First-principles data

Task: estimate the DFT (r2SCAN) result for AsO₄Sm in I4₁/amd.
Answer: mean on-site force constant Φ_ii of Sm 236 N/m, mean on-site force constant Φ_ii of As 797 N/m and mean on-site force constant Φ_ii of O 263 N/m

Task: estimate the r²SCAN+rVV10 result for Ba₂STe in P6₃/mmc.
Answer: mean on-site force constant Φ_ii of Ba 63 N/m, mean on-site force constant Φ_ii of Te 60 N/m and mean on-site force constant Φ_ii of S 53 N/m

Task: estimate the DFT (r2SCAN) result for Fe2Co in Cmmm.
Answer: mean on-site force constant Φ_ii of Fe 195 N/m and mean on-site force constant Φ_ii of Co 187 N/m

Task: estimate the DFT (r2SCAN) result for BaO₆Pt₂ in P3̄1m.
Answer: mean on-site force constant Φ_ii of Ba 68 N/m, mean on-site force constant Φ_ii of Pt 682 N/m and mean on-site force constant Φ_ii of O 214 N/m

Task: estimate the r²SCAN+rVV10 result for CrSbSe3 in Pnma.
Answer: mean on-site force constant Φ_ii of Cr 164 N/m, mean on-site force constant Φ_ii of Sb 106 N/m and mean on-site force constant Φ_ii of Se 115 N/m

Q: What does DFT (r2SCAN) give for ZrNi2Al5 in I4/mmm?
A: The mean on-site force constant Φ_ii of Zr is 225 N/m, the mean on-site force constant Φ_ii of Ni is 126 N/m and the mean on-site force constant Φ_ii of Al is 134 N/m.

Q: What does DFT (r2SCAN) give for O₇Rb₆Si₂ in P2₁/c?
A: The mean on-site force constant Φ_ii of Rb is 47 N/m, the mean on-site force constant Φ_ii of Si is 695 N/m and the mean on-site force constant Φ_ii of O is 239 N/m.

Task: estimate the DFT (r2SCAN) result for F₁₂Fr₄Hg₃Rb in Im3̄m.
Answer: mean on-site force constant Φ_ii of Fr 25 N/m, mean on-site force constant Φ_ii of Rb 75 N/m, mean on-site force constant Φ_ii of Hg 211 N/m and mean on-site force constant Φ_ii of F 50 N/m